Simulation summary

SevenNet-0 (machine-learned potential) gives ordered Ba0.5Sr0.5ZnO2 (Amm2) (remark: doubtful: the cell and its end members may not have kept one structure) a formation energy referenced to the Cmcm phases of BaZnO2 and SrZnO2 of 9.990 meV atom⁻¹.